DFT results

AlYLa2O6 (R-3, #148), on the lattice of La2ScAlO6
functional: DFT (PBEsol)
mean nearest-neighbour (NN) spacing: 1.987 angstrom
mean Y-site bond distance (CN = 6): 2.144 angstrom

PbZrO2Se (P4/mmm), at 5 GPa
functional: DFT (PBEsol)
calculated E_g^dir: 0.990 eV

NiPtCoFe (Pmmm, #47)
functional: DFT-LDA
remark: doubtful: it includes the strain energy of another functional's geometry
E_form: -0.10 eV atom⁻¹

Sc2O2S (I4/mmm)
functional: LDA (VWN)
calculated E_g^dir: 2.172 eV

Nb2Ti2CN3 (Pmmm, #47)
functional: revTPSS
remark: doubtful: the k-mesh, or the interpolation on it, may be too coarse
DOS near E_F (about ±0.2 eV): 0.392 states/eV per atom

NiSi (P63/mmc), started as wurtzite
functional: r2SCAN meta-GGA
remark: doubtful: it includes the strain energy of another functional's geometry
E_form: 0.04 eV atom⁻¹
measured: NiSi (Pnma): formation enthalpy = -89.6 kJ/mol (298 K)

Mo3NbSSe7 (P3m1, #156)
functional: GFN1-xTB (tight binding)
V/N: 19.1 Å^3/atom

ZrBaO3 (I4/mcm, #140)
functional: GW (G₀W₀@PBEsol)
calculated bandgap energy: 4.82 eV
measured: ZrBaO3 (cubic perovskite, Pm-3m): band gap = 5.33 eV

NiIr2TaSi4 (Pm, #6)
functional: PET-OMat-S (machine-learned potential)
Voigt–Reuss–Hill shear modulus: 25.50 GPa
VRH Young's modulus: 72.73 GPa
ν (Hill average): 0.426
longitudinal wave speed c_L in a polycrystal: 4.302 km s⁻¹
speed of sound (shear waves, polycrystal): 1.541 km s⁻¹
Debye temperature (elastic): 215.0 K

Fe3RuW2 (Ama2, #40), -1% biaxial strain in the (010) plane
functional: DFT (PBEsol)
V/N: 12.3 Å^3/atom

SrO (P63/mmc), started as P63/mmc
functional: TPSS
total energy with respect to the NaCl-type structure: 65.41 meV atom⁻¹

Al4CaSrSi4 (P2/m, #10), -2% biaxial strain in the (001) plane
functional: MACE-MPA-0 (machine-learned potential)
energy relative to the unstrained structure: 6.399 meV atom⁻¹
average in-plane stress (tensile positive): -2.425 GPa

AlIn3Sb2As2 (C2, #5), -1.6% biaxial strain in the (100) plane
functional: DFT (PBEsol)
V/N: 29.1 Å^3/atom

Pb3Sn2S5 (C2/m)
functional: r2SCAN meta-GGA
remark: doubtful: the cells may differ in a second way, such as a distortion that only some of them made, so their differences needn't come from the stated change
min. Sn–1NN distance: 2.874 angstrom

Ga2YLaO6 (I-42m, #121)
functional: r2SCAN meta-GGA
calculated E_g^dir: 4.163 eV

AgY2KO4 (C2/m, #12)
functional: HSE06@PBE
calculated bandgap energy: 3.64 eV

ZnCdS2 (P3m1, #156)
functional: DFT (PBE)
lattice constant a: 4.007 angstrom
lattice parameter c: 6.629 angstrom
ρ: 4.359 g/cc
mean nearest-neighbour (NN) spacing: 2.411 angstrom
min. Zn–1NN distance: 2.350 angstrom
first-shell Zn bond distance (max.): 2.422 angstrom

GaInP2 (P3m1, #156)
functional: DFT (PBEsol)
bulk modulus B: 73 GPa

TiScLa2O6 (P4/mmm, #123), at 8 GPa
functional: DFT (PBE)
remark: doubtful
maximum site-projected spin moment: 0.150 μ_B

NiPdPtRu3 (Pmm2, #25), on the lattice of Fe3PtPdNi
functional: DFT (PBEsol)
DOS near E_F (about ±0.2 eV): 1.308 states/eV per atom

SnSiO4 (Pmma)
functional: SCAN
calculated E_g^dir: 2.966 eV

Fe (I-43m, #217)
functional: DFT (PBE)
remark: doubtful
net magnetization: 2.50 Bohr magnetons per atom
measured: Fe (bcc α): saturation moment per atom = 2.2 μB

AlIn3N2As2 (C2, #5)
functional: DFT-LDA
V/N: 19.0 Å^3/atom

Mg2Cd4S3Se3 (P3m1, #156)
functional: PET-OMat-S (machine-learned potential)
Voigt–Reuss–Hill shear modulus: 16.27 GPa
VRH Young's modulus: 43.92 GPa
elastic stiffness c11: 71.42 GPa
elastic stiffness c12: 40.44 GPa
elastic stiffness c13: 34.52 GPa
elastic stiffness c33: 77.44 GPa